- o-HfO<sub>2</sub> (Pca2<sub>1</sub>, no. 29), hydrogen–carbon defect pair (H<sub>i</sub>–C<sub>O</sub>), charge -1, at a 4-fold site of O, C1 symmetry, local vibrational mode: the 2nd highest of 3, a bend or wag of H across its bond to C: RPBE at r2SCAN's lattice mode frequency (harmonic) 1017 cm⁻¹
- 4H-SiC (P6<sub>3</sub>mc, no. 186), oxygen–oxygen defect pair (O<sub>i</sub>–O<sub>C</sub>), 4H polytype, charge +2, Cs symmetry, local vibrational mode: the 2nd highest of 2, in a phonon gap: r²SCAN (remark: its lab check passed, but had no case like this) mode frequency (harmonic) 651 cm⁻¹
- hydroxylated α-Al<sub>2</sub>O<sub>3</sub>(0001) with a bridging OH density of 15.3 nm⁻², band of the O-H stretch of OH bonded to two Al (the higher in wavenumber of 2 such; 2 modes per cell) at the reacting site before the step O-H* + SiH2Cl2 → O-SiH2Cl* + HCl, 1.4 nm² cell: r2SCAN+rVV10 (remark: such values missed their lab check in r2SCAN+rVV10) harmonic freq. (intensity-weighted avg.) 3865 cm⁻¹, anharmonic frequency (Morse estimate) 3678 cm⁻¹, harmonic frequency ω of the deuterated analog (D for H) 2813 cm⁻¹
- gaseous AlH2Br⁺, doublet, cation of: bromodihydridoaluminium: ωB97X-D3(BJ) harmonic frequency 1 of 6 (lowest to highest) 348 cm⁻¹, harmonic frequency 2 of 6 (lowest to highest) 411 cm⁻¹, harmonic frequency 3 of 6 (lowest to highest) 449 cm⁻¹, harmonic frequency 4 of 6 (lowest to highest) 650 cm⁻¹, harmonic frequency 5 of 6 (lowest to highest) 1489 cm⁻¹, harmonic frequency 6 of 6 (lowest to highest) 2107 cm⁻¹